DFT results

* MgCuAs [#186]: HSEsol theoretical bandgap 0.30 eV
* YWN3 [Cmcm], neutral N vacancy (4-fold site), 30-atom cell: DFT-r2SCAN theoretical widest DOS gap near the Fermi level E_F 1.498 eV, theoretical E_LUMO − E_HOMO 0.000 eV